Computed values

| Crystal | System | Theory | Remark | Bader charge of the Al atom [e] | Total net charge on the ligands (Bader) [e] | Outward displacement Δz of the aluminum atom [angstrom] | Shortest aluminum–surface bond length [angstrom] | no. of Al-surface bonds left |
|---|---|---|---|---|---|---|---|---|
| bare amorphous Al2O3 | top Al atom (originally bonded to 3 O) carrying 3 Cl and 1 NH3 (the surface has 3 H on its O atoms), 1.11 nm² cell | r2SCAN+rVV10 | a state may be metastable; one patch of a glass that a learned potential made | 2.52 | -2.51 | 1.70 | 1.79 | 1 |